DFT results

[ωB97M-V//ωB97X-D3(BJ)] gas-phase ion-pair formation e⁻ + Mo(MeCp)(CO)(NO) → Mo(CO)(NO)⁺ + MeCp⁻ + e⁻ (remark: not checked against measurements; the double hybrid and the other functionals disagree; spin-contaminated): thermodynamic threshold energy at 0 K = 9.85 eV
[CCSD(T)//ωB97X-D3(BJ)] gas-phase dissociative ionization e⁻ + VO(OMe)2 → V(OMe)2⁺ + O + 2 e⁻ (remark: not checked against measurements; some of this molecule's thresholds have a large triples correction): thermodynamic threshold energy at 0 K = 13.40 eV